Q: What does r²SCAN give for the (10-11) surface of PuS (plutonium sulfide) [R-3m] (Pu termination above S)?
A: The E<sub>vac</sub> − E<sub>F</sub> is 3.26 eV.

Q: What does r²SCAN give for the (001) surface of CrRhSnO<sub>6</sub> (chromium rhodium tin oxide) [P4<sub>2</sub>nm] (half a layer of SnO<sub>2</sub> termination above CrO<sub>2</sub>)?
A: The E<sub>vac</sub> − E<sub>F</sub> is 5.20 eV.

Task: estimate the r²SCAN result for the (100) surface of DyCoGa<sub>5</sub> intermetallic [P4/mmm] (DyCoGa<sub>2</sub> termination above 3 Ga).
Answer: E<sub>vac</sub> − E<sub>F</sub> 4.08 eV

Task: estimate the r²SCAN result for the (001) surface of Lu<sub>3</sub>Cu<sub>4</sub>Si<sub>4</sub> (lutetium copper silicide) [Immm] (half a layer of Lu termination above 2 Cu).
Answer: E<sub>vac</sub> − E<sub>F</sub> 3.42 eV